Si (space group Fd-3m), positive (interstitial-type) Frank partial with an C interstitial, Burgers vector 1/3⟨111⟩, line along ⟨110⟩, fault plane (111), core structure: 5/7 ring, with every atom fourfold, one defect per 15.4 Å of line by HSE06 on r2SCAN geometries (remark: not checked against measurements) → most stable charge state (at the core, Fermi level at mid-gap) 0.00 e, most stable charge state (in the bulk, Fermi level at mid-gap) 0.00 e, transition level above the bulk valence band (+1/0, in the bulk) 0.32 eV, transition level above the bulk valence band (0/-1, in the bulk) 1.02 eV